First-principles data

TiO₂/SnO₂ superlattice (anatase structure, (100) orientation), 2 and 1 cation planes in turn, stress-free, space group Imma by r2SCAN+rVV10 (remark: not checked against measurements) -> mean bond length of Ti 1.962 Å, shortest bond of Ti 1.889 Å, effective coordination number of Ti 5.9, largest displacement of Ti from its ideal site 0.07 Å, mean bond length of Sn 2.023 Å, shortest bond of Sn 1.993 Å
α-PbO₂ form of TiO₂ co-doped on the Ti sublattice with 1 Bi and 1 Ta per 16 formula units, most stable of the configurations tested, unstressed, P1 space group by r2SCAN+rVV10 (remark: not checked against measurements; the α-PbO2-type cell's phonons weren't tested) -> mean bond length of Ti 1.941 Å, effective coordination number of Ti 5.4, mean bond length of Ta 1.983 Å, effective coordination number of Ta 5.6, mean bond length of Bi 2.257 Å, effective coordination number of Bi 5.9